{"compound": "initially adsorbate-free Ru(0001) slab with Cl added at an areal density of 4.0 nm⁻²", "system": "recoil ejection of RuCl from the surface, kick along the outward normal to the group fragment of 1 Ru and 1 Cl as a whole with ligands that it shared with its neighbours, which has 9 Ru-Ru and 2 Cl-Ru bonds to the surface and whose Ru lies 1.95 Å below the highest atom, 0.76 nm² cell at 0 K, one trajectory after a recoil of 9.425 eV", "method": "r2SCAN molecular dynamics", "force pulling the fragment of 1 Ru and 1 Cl back (at 15.32 fs) [eV/Å]": 3.41, "force pulling the fragment of 1 Ru and 1 Cl back (at 31.47 fs) [eV/Å]": 2.67, "force pulling the fragment of 1 Ru and 1 Cl back (at 48.91 fs) [eV/Å]": 2.65, "force pulling the fragment of 1 Ru and 1 Cl back (at 69.03 fs) [eV/Å]": 2.51, "force pulling the fragment of 1 Ru and 1 Cl back (at 88.5 fs) [eV/Å]": 2.30, "force pulling the fragment of 1 Ru and 1 Cl back (at 119.14 fs) [eV/Å]": 1.79}